Simulation summary

## TiTa5 in P21/m, (100) surface, 10.7 Å film
r2SCAN meta-GGA results
average DOS within approximately ±0.2 eV of the Fermi level: 1.426 states/eV per atom

## orthorhombic AlCu₂ (001) surface in No. 63, 8.5 Å slab
DFT-LDA results
average DOS within approximately ±0.2 eV of the Fermi level: 0.376 states/eV per atom

## tetragonal ZnRuZr₂ in No. 123
DFT-LDA results
average DOS within approximately ±0.2 eV of the Fermi level: 0.534 states/eV per atom

## monoclinic SnVZrSe₆ in No. 8
r2SCAN meta-GGA results
average DOS within approximately ±0.2 eV of the Fermi level: 0.396 states/eV per atom
spin polarisation of the electronic states near the Fermi level: 61.13 %
max. atomic spin moment ms: 1.441 μB

## β-niobium hemicarbide (10-10) surface, 10.9 Å slab
r2SCAN meta-GGA results
average DOS within approximately ±0.2 eV of the Fermi level: 0.534 states/eV per atom

## orthorhombic MoWC (100) surface in No. 29, 12.1 Å slab
r2SCAN meta-GGA results
average DOS within approximately ±0.2 eV of the Fermi level: 0.551 states/eV per atom

## Bi₃Pd₂Sr₂, (100)-oriented film, thickness t ≈ 11 Å (ordered-cell indices)
DFT (PBEsol) results
average DOS within approximately ±0.2 eV of the Fermi level: 0.319 states/eV per atom

## monoclinic Pd₃Se₄ (110) surface in No. 12, 10.9 Å slab
HSE12s results
average DOS within approximately ±0.2 eV of the Fermi level: 0.273 states/eV per atom

## In₄PdPt₂, (10-11)-oriented film, ca. 7 Å thick, in the ordered crystal's own setting, outermost In sites occupied by Ga
r2SCAN meta-GGA results
average DOS within approximately ±0.2 eV of the Fermi level: 0.362 states/eV per atom

## AgCu3 in Imma
DFT (PBEsol) results
average DOS within approximately ±0.2 eV of the Fermi level: 0.287 states/eV per atom
shear modulus (VRH average): 47.26 GPa
modulus of elasticity (Hill average): 128.4 GPa
Poisson's ratio (Voigt–Reuss–Hill average): 0.358
polycrystalline P-wave velocity: 4.686 km/s
transverse acoustic velocity vT in polycrystalline form: 2.202 km/s

## PtNi2Cu3 in Cm, (010) surface, 6.5 Å film
r2SCAN meta-GGA results
average DOS within approximately ±0.2 eV of the Fermi level: 0.686 states/eV per atom
spin polarisation of the electronic states near the Fermi level: -39.11 %
max. atomic spin moment ms: 0.873 μB

## AuPd₈Fe₂, (001)-oriented film, ca. 12 Å thick, in the ordered crystal's own setting, outermost Pd sites occupied by Cu
HSE12s results
average DOS within approximately ±0.2 eV of the Fermi level: 0.269 states/eV per atom
spin polarisation of the electronic states near the Fermi level: -25.30 %
max. atomic spin moment ms: 4.002 μB

## AlB2-type tantalum diboride (10-11) surface in No. 191, 16.6 Å slab
r2SCAN meta-GGA results
average DOS within approximately ±0.2 eV of the Fermi level: 0.253 states/eV per atom

## monoclinic Ga₄Ca₃Si₂ in No. 12
HISS results
average DOS within approximately ±0.2 eV of the Fermi level: 0.211 states/eV per atom

## hexagonal Sn₂In₃RhSc₃ (10-10) surface in No. 189, 19.0 Å slab
r2SCAN meta-GGA results
average DOS within approximately ±0.2 eV of the Fermi level: 0.376 states/eV per atom

## tetragonal Ga₂CuLaMg (100) surface in No. 119, 4.3 Å slab
HSE06 hybrid DFT results
average DOS within approximately ±0.2 eV of the Fermi level: 0.645 states/eV per atom